Calculated properties

When a slab model of the orthorhombic Pca21 Hf₀.₅Zr₀.₅O₂ (111) surface (free-standing, 10 cation layers) (c-axis polarization, alternating hafnium and zirconium planes, uptake of 1 OH⁻ per 45 Å² on the positive face and as many H⁺ on the negative face) is calculated with r²SCAN+rVV10 (remark: not checked against measurements), the Δd_7,8/d_bulk (cation layers counted from the positive-polarization face) is 0.0 %, the Δd_8,9/d_bulk (cation layers counted from the positive-polarization face) is 0.1 % and the Δd_9,10/d_bulk (cation layers counted from the positive-polarization face) is -0.4 %.